- isolated Mo(ads) at step B (triangular microfacet) of Al(111): r2SCAN+rVV10 (remark: the adatom is metastable, as it's lower once it enters or rearranges the surface; functionals disagree on its spin) closest Al contact distance at the base of the step 2.47 Å, size of the Hirshfeld local spin moment at the step foot 1.26 Bohr magnetons